## Si$_4$CSn$_3$ [Pm, No. 6], +1.6% uniaxial strain along [100]
DFT (r2SCAN) results
a: 5.739 Å
b: 3.855 Å
unit cell dimension c: 7.994 Å
D$_{calc}$: 4.511 g cm⁻³
mean nearest-neighbour distance: 2.244 Å
distance from silicon to the closest atom in its first coordination shell: 1.909 Å

## Cd3Hg3SeTe5 [Cm], +2% uniaxial strain along [100]
DFT (PBEsol) results
a: 24.09 Å
b: 4.529 Å
unit cell dimension c: 7.902 Å
D$_{calc}$: 6.807 g cm⁻³
mean nearest-neighbour distance: 2.765 Å
distance from cadmium to the closest atom in its first coordination shell: 2.792 Å

## Mg2Pb3S4Se [Imm2], +1% biaxial strain in the (001) plane
DFT (PBEsol) results
a: 3.998 Å
b: 5.841 Å
unit cell dimension c: 20.12 Å
D$_{calc}$: 6.201 g cm⁻³
mean nearest-neighbour distance: 2.744 Å
distance from lead to the closest atom in its first coordination shell: 2.813 Å

## CuAlTi$_2$O$_6$ [R3, No. 146]
DFT (PBE) results
a: 5.054 Å
unit cell dimension c: 13.63 Å
D$_{calc}$: 4.664 g cm⁻³
mean nearest-neighbour distance: 1.909 Å
distance from aluminum to the closest atom in its first coordination shell: 1.910 Å
maximum distance from Al to its first-shell neighbors: 1.991 Å

## HfCrSb$_2$ [P-3m1, No. 164], -1% biaxial strain in the (0001) plane
DFT (PBEsol) results
a: 3.953 Å
unit cell dimension c: 6.347 Å
D$_{calc}$: 9.162 g cm⁻³
mean nearest-neighbour distance: 2.731 Å
distance from hafnium to the closest atom in its first coordination shell: 2.890 Å
maximum distance from Hf to its first-shell neighbors: 3.173 Å

## TaMoS$_3$Se [P3m1, No. 156], +1% biaxial strain in the (0001) plane
PBE+D3(BJ) results
a: 3.292 Å
unit cell dimension c: 12.10 Å
D$_{calc}$: 6.612 g cm⁻³
mean nearest-neighbour distance: 2.462 Å
distance from tantalum to the closest atom in its first coordination shell: 2.465 Å
maximum distance from Ta to its first-shell neighbors: 2.467 Å

## Cr$_3$Mn$_3$As$_2$ [C2, No. 5]
DFT (PBE) results
a: 13.10 Å
b: 4.723 Å
unit cell dimension c: 9.267 Å
conventional unit-cell parameter β: 134.8 deg

## RuAl$_2$B$_6$ [R-3m, No. 166]
DFT (PBE) results
a: 5.212 Å
unit cell dimension c: 9.880 Å
D$_{calc}$: 4.713 g cm⁻³
mean nearest-neighbour distance: 1.953 Å

## Ba$_2$SrTi$_3$O$_9$ [P4/mmm, No. 123]
DFT (r2SCAN) results
a: 3.970 Å
unit cell dimension c: 11.91 Å
D$_{calc}$: 5.750 g cm⁻³
mean nearest-neighbour distance: 2.139 Å

## CdZnS$_2$ [P3m1, No. 156], -1% uniaxial strain along [0001]
DFT (PBEsol) results
a: 3.945 Å
unit cell dimension c: 19.36 Å
D$_{calc}$: 4.619 g cm⁻³
mean nearest-neighbour distance: 2.376 Å
distance from zinc to the closest atom in its first coordination shell: 2.308 Å
maximum distance from Zn to its first-shell neighbors: 2.377 Å

## Pd$_3$Zn$_3$SnGe [Pm, No. 6], +3.6% biaxial strain in the (001) plane
DFT (PBEsol) results
a: 4.892 Å
b: 4.630 Å
unit cell dimension c: 5.538 Å
D$_{calc}$: 9.360 g cm⁻³
mean nearest-neighbour distance: 2.671 Å
distance from germanium to the closest atom in its first coordination shell: 2.700 Å

## Y$_4$Mn$_3$Ga$_{16}$ [P4/mmm, No. 123]
DFT (PBE) results
a: 6.074 Å
unit cell dimension c: 11.36 Å

## W2MoS9 [Cmmm], at 0.5 GPa
DFT (r2SCAN) results
a: 9.046 Å
b: 15.66 Å
unit cell dimension c: 4.650 Å
D$_{calc}$: 3.793 g cm⁻³
mean nearest-neighbour distance: 2.328 Å
distance from molybdenum to the closest atom in its first coordination shell: 2.325 Å

## Pd$_2$Ni$_5$ [C2/m, No. 12], no spin
DFT (PBEsol) results
a: 8.061 Å
b: 3.564 Å
unit cell dimension c: 5.715 Å
D$_{calc}$: 10.35 g cm⁻³
mean nearest-neighbour distance: 2.511 Å

## BaSr$_2$Ti$_3$O$_9$ [P4/mmm, No. 123]
DFT (r2SCAN) results
a: 3.942 Å
unit cell dimension c: 11.82 Å
D$_{calc}$: 5.424 g cm⁻³
mean nearest-neighbour distance: 2.124 Å

## LaYAl2O6 [Imm2]
DFT (PBE) results
a: 5.341 Å
b: 7.552 Å
unit cell dimension c: 5.358 Å
D$_{calc}$: 5.805 g cm⁻³
mean nearest-neighbour distance: 1.998 Å